With AM05, we obtain for YZrTaO6 [P42nm] (on the lattice of ScZrTaO6) a computed electronic band gap of 3.5 eV. With r²SCAN+rVV10, we obtain for Sc2MnAgC [#123] (+1.5% [001] uniaxial strain, lateral dimensions fixed) a magnetic moment of 0.0 μB/atom. With PBEsol+DMFT, we obtain for Fe2PdPtNi4B4 [#38] a largest long-lived d-shell local moment in the paramagnetic state of 1.367 μB, a maximum instantaneous local moment of a d shell of 2.147 μB and a mass enhancement factor of 2.297. With PET-OMAD-S (machine-learned potential), we obtain for Lu5TlWO12 [#1] an isotropic shear modulus μ (Hill approximation) of 49.39 GPa, a Young's modulus (Voigt–Reuss–Hill average) of 129.4 GPa, a polycrystalline Poisson's ratio ν (Hill average) of 0.311, a polycrystalline P-wave velocity of 4.285 km/s, a transverse elastic wave velocity in the polycrystal of 2.246 km/s and a Debye characteristic temperature from elastic data of 318.2 K. Calculations on MgCd2ZnO4 [Imma] with HSE06 yield a computed electronic band gap of 1.9 eV. With PBEsol, we obtain for ordered MgS0.5Te0.5 [#156] ((0001)-plane biaxial strain: +0.75%) an average volume per atom of 28 Å³ per atom. Calculations on NbAl2C2 [#166] with r²SCAN+SOC yield an E_f of -0.3 eV/atom. Calculations on Ti2GaSn [#119] with HSE06 yield a minimum optical phonon frequency ω_min at the Γ point (imaginary modes negative) of 137.7 cm-1. With CAM-B3LYP, we obtain for ScInGa2N4 [#156] a computed electronic band gap of 5.2 eV. Calculations on Cs3TlF4 [#160] ((0001)-plane biaxial strain: -1%) with PET-MAD-S 1.6 (machine-learned potential) (remark: without LO-TO splitting) yield a highest Γ-point phonon frequency of 227 cm-1. Calculations on HgZnSSe [#160] ((0001)-plane biaxial strain: -0.5%) with r2SCAN (remark: doubtful: the gap is so narrow that the bands may be crossed or inverted) yield a computed electronic band gap of 0.1 eV. With r2SCAN, we obtain for Fr2NaAlF6 [#225] a minimum optical phonon frequency ω_min at the Γ point (imaginary modes negative) of 67.74 cm-1. Calculations on TiVRu2Si4 [#123] (in the unit cell of TiVNi2Si4) with HSE06 (remark: doubtful) yield a minimum optical phonon frequency ω_min at the Γ point (imaginary modes negative) of -129.6 cm-1. Calculations on BaSi2 [#186] with HISS+SOC yield a density of states within about 0.2 eV of the Fermi energy of 0.112 states/eV per atom. Calculations on VRu3 [#194] with vdW-DF-C09 yield a density of states within about 0.2 eV of the Fermi energy of 1.366 states/eV per atom. With PBEsol, we obtain for Ca4H5F3 [P-43m] a birefringence (ne − no) of 0.000. With PET-OMat-S (machine-learned potential), we obtain for Hf2BTe [#166] a minimum optical phonon frequency ω_min at the Γ point (imaginary modes negative) of 105.7 cm-1. With r²SCAN+rVV10, we obtain for VNi5 [#216] (in the unit cell of ZrNi5) a density of states within about 0.2 eV of the Fermi energy of 0.896 states/eV per atom. With Hartree-Fock, we obtain for KLiO [Cmce] (remark: without LO-TO splitting) a highest Γ-point phonon frequency of 681 cm-1. Calculations on Au2AlBSe4 [#82] with r2SCAN yield a ρ of 7.220 g/cm^3, an average distance from each atom to its closest neighbor of 2.256 angstrom, an a of 5.740 angstrom, a unit-cell parameter c of 10.44 angstrom and a ⟨d⟩ from the Au site to its 4 NNs of 2.612 angstrom. Calculations on Ba4Hg [#87] with PET-OMat-S (machine-learned potential) yield a K0 of 11 GPa. With vdW-DF2, we obtain for Zr6Cr3IrPt2 [#65] a magnetic moment of 0.2 μB/atom. With r2SCAN, we obtain for ZnSiN2 [#160] (remark: without LO-TO splitting) a highest Γ-point phonon frequency of 1025 cm-1. Calculations on AlGa3Se4F4 [P3m1] (on the lattice of AlGa3S4F4) with DD-RSH-CAM yield a computed electronic band gap of 4.8 eV.